Simulation summary

Compound; Space group; Case; Theory; Remark; Result
CrAl; Imma; (110) surface, 3.7 Å film; LDA; -; density of states within about 0.2 eV of the Fermi level 0.837 states/eV per atom
Ir3Ge; I4/mcm; -; TM; doubtful: it includes the strain energy of another functional's geometry; formation energy -0.2 eV/atom
ordered WSe1.5Te0.5; P2/m; atomically thin sheet, 1L; TASK; -; electron effective mass 0.34 m_e
(1 0 0)-oriented Cs4RuO4 surface; I4/m; slab thickness = 8.5 Å; PBEsol; not the ground state; ionization potential 1.5 eV